1. Al1 Rh1 (#221), migration of the P interstitial: r²SCAN+rVV10 + harmonic transition-state theory on rescaled r²SCAN geometries and vibrations (remark: not checked against measurements; the small cell strains the interstitial, raising its energy; the small cell strains the saddle, raising its energy; most of the impurity would be trapped at vacancies, so a measured diffusivity would be lower) base-10 logarithm of the diffusivity D (m²/s) at 100 °C -14.8, base-10 logarithm of the diffusivity D (m²/s) at 400 °C -11.3, base-10 logarithm of the diffusivity D (m²/s) at 800 °C -9.6, apparent activation energy of the diffusion coefficient at 400 °C 0.59 eV, log₁₀[D₀/(m² s⁻¹)] at 400 °C -6.9